{"formula": "Ni_Sc substitution at the Σ5 (310)[001] STGB in Cu3Au-type Al3Sc", "case": "0.95 solute atoms per nm²", "xc": "r2SCAN", "remark": "not checked against measurements", "energy of segregation from the same kind of site in bulk Al3Sc to the most stable site (negative if bound) [eV]": -1.22}